First-principles data

1. amorphous InGaZnO4, In atom (bonded to 4 O; to 5 O without the defect; 2.44 Å from the defect) at an O vacancy holding one H (charge +1; as H on metal; the missing O was bonded to 3 In and 1 Zn; nearest metals Zn at 1.9 Å, In at 2.0 Å, In at 2.4 Å, In at 2.4 Å and Ga at 3.5 Å): r2SCAN meta-GGA (remark: not checked against measurements; a learned potential made the glass; without the cell's charged background, about 0.2 eV higher per unit of positive charge; with the core hole its sign may differ) initial-state In 1s binding-energy shift (relative to its element's mean in the defect-free film) 0.88 eV, initial-state In 1s binding-energy shift (relative to the same atom without the defect) 0.45 eV